{"formula": "NdScSb", "sg": "I4/mmm", "xc": "HSE06", "theoretical band gap [eV]": 0.00}